DFT (LDA) run on CdI2, sheet, +3% biaxial strain in its plane finished: effective mass of electrons = 0.44 m0